DFT-r2SCAN run on YbAgSb in Pnma, #62 finished: mean interband ε2 from 800 to 2500 nm = 11
DFT-r2SCAN run on MnP-type PdSi in Pnma finished: mean interband ε2 from 800 to 2500 nm = 18